Simulation summary

BaIr2O6 (P-31m) / r2SCAN / energy of formation: -1.4 eV per atom
ordered Cd0.2Hg0.8S (No. 82) / HSE06 / calculated band gap: 0.8 eV